Within r2SCAN, BaSeAsPO8 (space group Cm) is found to have a mean distance from P to its 4 nearest neighbours of 1.544 Å and a mean distance from As to its 4 nearest neighbours of 1.702 Å.